First-principles data

With GGA-PBE, we obtain for ZrTiSi4 (Amm2) (-1% uniaxial strain along [010]) a lattice parameter a of 3.634 Å, a lattice parameter b of 3.588 Å, a unit-cell parameter c of 14.29 Å, a ρ of 4.482 g/cc, an average nearest-neighbor distance ⟨dNN⟩ of 2.538 Å and a minimum first-shell coordination distance d_min of Ti of 2.614 Å.